DFT results

Formula	Symmetry	System	Functional	max. atomic spin moment m$_{s}$ [μB]
CrBr3	R-3	sheet, 1 layer	DFT-r2SCAN	3.042